Calculations on Sr6RhPt (Amm2) with r2SCAN+rVV10 yield an interband ε2 at 3 eV of 5.5 and an interband ε2 at 5 eV of 2.6.
Calculations on ZrPtP (P-6m2, no. 187) with DFT-r2SCAN yield an interband ε2 at 3 eV of 16 and an interband ε2 at 5 eV of 9.7.
Calculations on Pd7Cu4Ga (P-3m1, no. 164) with DFT-r2SCAN yield an interband ε2 at 3 eV of 9.5 and an interband ε2 at 5 eV of 5.6.
Calculations on PtCu5Al2 (Pbam, no. 55) with DFT-r2SCAN yield an interband ε2 at 0.5 eV of 133, an interband ε2 at 0.75 eV of 52, an interband ε2 at 1 eV of 25, an interband ε2 at 1.25 eV of 14, an interband ε2 at 1.5 eV of 8.7 and an interband ε2 at 2 eV of 8.4.
Calculations on CaAl6 (P4/nbm, no. 125) with DFT-r2SCAN yield an interband ε2 at 0.5 eV of 111, an interband ε2 at 0.75 eV of 59, an interband ε2 at 1 eV of 42, an interband ε2 at 1.25 eV of 38, an interband ε2 at 1.5 eV of 26 and an interband ε2 at 2 eV of 33.
With DFT-r2SCAN, we obtain for MgRuIrSi (F-43m, no. 216) an interband ε2 at 0.5 eV of 18, an interband ε2 at 0.75 eV of 5.6, an interband ε2 at 1 eV of 3.0, an interband ε2 at 1.25 eV of 2.0, an interband ε2 at 1.5 eV of 2.5 and an interband ε2 at 2 eV of 6.6.
With DFT-r2SCAN, we obtain for ScZrPdPt (F-43m, no. 216) an interband ε2 at 0.5 eV of 109, an interband ε2 at 0.75 eV of 36, an interband ε2 at 1 eV of 17, an interband ε2 at 1.25 eV of 12, an interband ε2 at 1.5 eV of 13 and an interband ε2 at 2 eV of 7.7.
Calculations on RhNb4S8 (P63/mmc, no. 194) with DFT-r2SCAN yield an interband ε2 at 0.5 eV of 27, an interband ε2 at 0.75 eV of 22, an interband ε2 at 1 eV of 13, an interband ε2 at 1.25 eV of 12, an interband ε2 at 1.5 eV of 5.9 and an interband ε2 at 2 eV of 9.5.
Calculations on Ag3ZrTe4 (P-43m) with r2SCAN+rVV10 yield an interband ε2 at 3 eV of 9.0 and an interband ε2 at 5 eV of 3.5.
With DFT-r2SCAN, we obtain for Mg5Pd6As (Cmmm, no. 65) an interband ε2 at 0.5 eV of 88, an interband ε2 at 0.75 eV of 47, an interband ε2 at 1 eV of 31, an interband ε2 at 1.25 eV of 20, an interband ε2 at 1.5 eV of 16 and an interband ε2 at 2 eV of 11.
Calculations on Pd12In3Sn (P4/mmm, no. 123) with DFT-r2SCAN yield an interband ε2 at 0.5 eV of 45, an interband ε2 at 0.75 eV of 25, an interband ε2 at 1 eV of 25, an interband ε2 at 1.25 eV of 29, an interband ε2 at 1.5 eV of 39 and an interband ε2 at 2 eV of 26.
Calculations on Ti2NbC2 (C2/c, no. 15) with DFT-r2SCAN yield an interband ε2 at 0.5 eV of 39, an interband ε2 at 0.75 eV of 27, an interband ε2 at 1 eV of 23, an interband ε2 at 1.25 eV of 20, an interband ε2 at 1.5 eV of 20 and an interband ε2 at 2 eV of 17.